DFT results

Hf4CN3 [Pm-3m], -1% biaxial strain in the (001) plane | PET-MAD-S 1.6 (machine-learned potential) | volume per atom 12 Å^3/atom
orthorhombic Hf$_{2}$Ti$_{2}$CN$_{3}$ [#25] | PBE | maximum first-shell N–neighbour separation r$_{max}$ 2.292 Å